When the (100) face of Mn$_4$RhCo$_3$ in I4/mmm (film thickness 10.1 Å) is calculated with DFT-PBEsol, the calculated E$_{gap}$ is 0.0 eV.
We ran DFT-HSE06 on a Hf-for-Zr substitution (Hf$_{Zr}$) in ZrMoO$_4$ in I4$_1$/amd (1-in-4 replacement) and found that its calculated largest energy gap near the Fermi level is 2.970 eV, its calculated ε(lowest unoccupied) − ε(highest occupied) is 2.970 eV, its total magnetic moment per cell is 8 Bohr magnetons and its largest local magnetic moment (spin contribution) is 1.454 Bohr magnetons.